Calculated properties

With r2SCAN+rVV10, we obtain for Se2Cl2 (P2_1/c, No. 14) a cV(298 K) of 0.412 kJ/(kg K).
Calculations on GeSiS3 (P2_1/c, No. 14) with r2SCAN+rVV10 yield a cV(298 K) of 0.543 kJ/(kg K).
With r2SCAN+U, we obtain for MnPO4 (C2/c, No. 15) a cV(298 K) of 0.642 kJ/(kg K).
Calculations on Nb2CrO6 (C2/c, No. 15) with r2SCAN+U yield a cV(298 K) of 0.506 kJ/(kg K).
Calculations on Zr2FePtSb2 (I-42d) with r2SCAN yield a cV(298 K) of 0.208 kJ/(kg K).
Calculations on Na4P2S6 (C2/m) with r2SCAN yield a cV(298 K) of 0.758 kJ/(kg K).
Calculations on Ho2Te4O11 (C2/c, No. 15) with r2SCAN yield a cV(298 K) of 0.328 kJ/(kg K).
Calculations on Cu2ZnSiTeSe3 (Cm) with r2SCAN yield a cV(298 K) of 0.319 kJ/(kg K).